Calculated properties

r2SCAN run on Ag-doped Rh Σ5 (310)[001] symmetric tilt grain boundary (fcc), 0.91 nm² per solute atom (remark: not checked against measurements) finished: solute segregation energy at the fracture surface, lowest-energy site of both surfaces, relative to a substitutional site in bulk Rh (negative means attraction to the surface) = -1.68 eV